Compound, Space group, Theory, Remark, Highest spin magnetic moment among all atomic sites [Bohr magnetons]
V2MnPbK2O8, "P-3m1, No. 164", DD-RSH-CAM, -, 4.672
Fe2CuIO6, "R3, No. 146", DFT (r2SCAN), not the ground state, 3.995